Simulation summary

Ca$_{2}$SnPBr$_{3}$ [P4/mmm] (-0.75% strain applied along the [100] axis) was studied in LDA, where its density of states within about 0.2 eV of the Fermi level equals 0.110 states/eV per atom.
Within r2SCAN+D3(BJ), TaPtS$_{4}$ [P2/m] (at a pressure of 1 GPa) is found to have a density of states within about 0.2 eV of the Fermi level of 0.548 states/eV per atom.